formula & symmetry & method & remark & ΔH$_{mix}$ relative to BaAuIn$_2$Ge (I4mm) and BaAuIn$_2$Si (I4mm) [meV atom⁻¹] \\
\hline
In$_6$Au$_3$Ba$_3$SiGe$_2$ & Fmm2, no. 42 & SOGGA & doubtful: it includes the strain energy of another functional's geometry & -0.297 \\